DFT results

1. inward migration of atomic oxygen at the (10$\bar{1}$0) surface of ruthenium, adsorbed oxygen at 10.1 atoms per nm² (7 per cell), only the most loosely bound atom leaving the adlayer, from its most favorable surface site to its most favorable site at most 2.15 Å below the surface: RPBE + harmonic transition-state theory on rescaled rev-vdW-DF2 geometries and vibrations (remark: not checked against measurements; a lower route may have been missed; the saddle leads to a state with another adatom moved) log₁₀ k (T = 200 °C, k in s⁻¹) -17.0, log₁₀ k (T = 300 °C, k in s⁻¹) -11.8, log₁₀ k (T = 400 °C, k in s⁻¹) -8.2
2. non-crystalline Hf$_{2}$Si$_{2}$O$_{5}$N$_{2}$, reaction Hf-O + NH3 → Hf-NH2 + H-O of one molecule with one Hf-O bond, scissile bond of 1.96 Å chosen to give a low-energy product, attacked Hf center 6-fold coordinated by O, departing O 2-fold by Hf with a bond angle of 147°: transition-state theory on r²SCAN+rVV10 (remark: not checked against measurements; a learned potential made the glass; other bonds change too; the search is unsure in glasses with a metal; includes the molecule's move from another atom, where it may react more easily; the attacked bond doesn't fully break; no tunnelling or back reaction) log10 of the rate constant in s⁻¹ from the pre-reaction complex at 400 °C 3.6, log10 of the rate constant in s⁻¹ from the pre-reaction complex at 900 °C 7.5
3. O diffusion into the stepped Rh(211) surface, most weakly bound atom of a 5.6 atoms/nm² O adlayer (4 per cell), the rest remaining adsorbed, from its most stable subsurface site within 2.15 Å of the surface to its most stable site at a depth of 2.15–4.3 Å: r²SCAN+rVV10 + harmonic transition-state theory on rescaled rev-vdW-DF2 geometries and vibrations (remark: not checked against measurements; the slab may have a lower magnetic state) log₁₀ k (T = 200 °C, k in s⁻¹) -8.0, log₁₀ k (T = 300 °C, k in s⁻¹) -4.3, log₁₀ k (T = 400 °C, k in s⁻¹) -1.7
4. amorphous Al3O3N, reaction Al-O + NH3 → Al-NH2 + H-O of one molecule with one Al-O bond, at one 1.86 Å bond picked as typical, with the attacked Al bonded to 5 O and 1 N, and the leaving O to 3 Al at angles of 129° and 140° to the bond: transition-state theory on r²SCAN+rVV10 (remark: not checked against measurements; a learned potential made the glass; other bonds change too; the search is unsure in glasses with a metal; rough, as the saddle's unstable mode wasn't resolved; no tunnelling or back reaction) log10 of the rate constant in s⁻¹ from the pre-reaction complex at 400 °C 3.4, log10 of the rate constant in s⁻¹ from the pre-reaction complex at 900 °C 7.3
5. inward diffusion of F at the W(100) surface, 1.2 F atoms/nm², from its most stable site up to 2.15 Å deep to that 2.15 to 4.3 Å deep: rev-vdW-DF2 + harmonic transition-state theory (remark: not checked against measurements) log₁₀ k (T = 200 °C, k in s⁻¹) 2.4, log₁₀ k (T = 300 °C, k in s⁻¹) 4.1, log₁₀ k (T = 400 °C, k in s⁻¹) 5.2
6. non-crystalline CaMgSi$_{2}$O$_{6}$, reaction Ca-O + H2 → Ca-H + H-O of one molecule with one Ca-O bond, one 2.31 Å bond, chosen for its low-lying saddle point, between the attacked Ca (bonded to 6 O) and the leaving O (bonded to 1 Si and 2 Ca, at 108° and 132° to the bond): transition-state theory on r²SCAN+rVV10 (remark: not checked against measurements; a learned potential made the glass; other bonds change too; may be several orders of magnitude too high; the search is unsure in glasses with a metal; the attacked bond doesn't fully break; no tunnelling or back reaction) log10 of the rate constant in s⁻¹ from the pre-reaction complex at 25 °C -3.3, base-10 logarithm of the per-bond reaction rate in s⁻¹ under equilibrium with the gas phase (p = 1 bar, T = 25 °C) -10.3
7. bulkward diffusion of F at C54-phase TiSi$_{2}$(131) (Si/Ti termination), axes a < b < c, the most weakly bound atom of an adsorbed layer of 5.4 F atoms/nm² (4 per cell), with the others left on the surface, from its most stable site on the surface to that up to 2.15 Å deep: rev-vdW-DF2 + harmonic transition-state theory (remark: not checked against measurements; the saddle leads to a state with a displaced host atom) log₁₀ k (T = 200 °C, k in s⁻¹) -14.0, log₁₀ k (T = 300 °C, k in s⁻¹) -9.4, log₁₀ k (T = 400 °C, k in s⁻¹) -6.1
8. outward diffusive transport of O at the mixed Ni–Si termination of NiSi(010), b<a<c axes, the most weakly bound of 6 adsorbed O atoms per cell (10.4 atoms/nm²), the others staying on the surface, from the minimum-energy site in the 2.15–4.3 Å depth range to the minimum-energy site in the 0–2.15 Å depth range: RPBE + harmonic transition-state theory on rescaled rev-vdW-DF2 geometries and vibrations (remark: not checked against measurements) log₁₀ k (T = 200 °C, k in s⁻¹) 10.0, log₁₀ k (T = 300 °C, k in s⁻¹) 10.6, log₁₀ k (T = 400 °C, k in s⁻¹) 10.9